{"compound": "SrB₂F₈", "space_group": "No. 12", "method": "r2SCAN", "B 2p PDOS per atom integrated over occupied states": 0.8, "barycentre of the filled part of the B 2p band referenced to the valence band edge Ev [eV]": -4.23, "F 2p PDOS per atom integrated over occupied states": 5.6, "barycentre of the filled part of the F 2p band referenced to the valence band edge Ev [eV]": -1.93}
{"compound": "YbKSiS₄", "space_group": "No. 4", "method": "r2SCAN", "B/G": 1.65, "speed of sound (longitudinal) [km s⁻¹]": 3.68, "shear sound velocity [km s⁻¹]": 2.13, "Debye velocity [km s⁻¹]": 2.37, "characteristic Debye temperature Θ [K]": 242, "minimum lattice thermal conductivity κ_min [W/mK]": 0.52}
{"compound": "layered perovskite TiLaNaO₄", "method": "r2SCAN", "G [GPa]": 55.2, "E-modulus [GPa]": 144, "Poisson coefficient": 0.30, "density [g/cm³]": 4.91, "K [GPa]": 122, "universal anisotropic index": 0.46}
{"compound": "barium magnesium ruthenium oxide Ba₃MgRu₂O₉", "space_group": "No. 164", "method": "r2SCAN", "energy above the hull (EAH) [meV per atom]": 12, "E_coh [eV/atom]": 5.39, "density [g/cm³]": 6.63}
{"compound": "BaAlF5", "space_group": "P21/c", "method": "r2SCAN shifted to the HSE06 gap", "direct optical absorption onset E_onset at 1 μm⁻¹ [eV]": 9.97, "theoretical excess of the optical onset over the energy gap [eV]": 0.29, "direct optical absorption onset E_onset at 10 μm⁻¹ [eV]": 10.81, "linear absorption coefficient (direct transitions, 589 nm) [per μm]": 0.00, "ideal solar cell efficiency for a 0.5 μm thick absorber with direct absorption only [%]": 0.0}
{"compound": "silver bismuth copper oxide AgBiCuO₄", "space_group": "No. 74", "method": "r2SCAN+U", "DOS at EF [per eV per atom]": 0.071}
{"compound": "TiNb₁₄Cr intermetallic", "space_group": "No. 65", "method": "r2SCAN", "⟨q_Bader⟩(Ti) [e]": 0.88, "⟨q_Bader⟩(Nb) [e]": -0.04, "⟨q_Bader⟩(Cr) [e]": -0.33}
{"compound": "La3Ag3Ga8", "space_group": "Immm", "method": "r2SCAN", "V/N [Å^3/atom]": 20.5}
{"compound": "cesium sodium titanium chloride CsNa₂TiCl₆", "space_group": "No. 1", "method": "r2SCAN+U+rVV10 shifted to the HSE06 gap", "refractive index in the long-wavelength limit": 1.70, "clamped-ion dielectric permittivity ε(∞)": 2.88, "index of refraction at 589 nm": 1.73, "optical anisotropy Δn in the long-wavelength limit": 0.017, "birefringence Δn at 589 nm": 0.021, "V-number": 29}
{"compound": "vanadium oxide V₂O₅", "space_group": "No. 43", "method": "r2SCAN", "hole mass parallel to the c-axis [m₀]": 7.5, "hole effective mass along [100] [m₀]": 10, "hole effective mass along the b axis [m₀]": 28}
{"compound": "Rb3Pb2I2Br5", "space_group": "I4/mmm", "method": "r2SCAN shifted to the HSE06 gap + SOC", "RI at 589 nm (polarization ⊥ c)": 2.25, "index of refraction for c-polarized light (589 nm)": 2.30}
{"compound": "Na₂Cs₃I₃Cl₂", "space_group": "No. 139", "method": "r2SCAN+rVV10", "theoretical VBM–CBM gap [eV]": 4.25}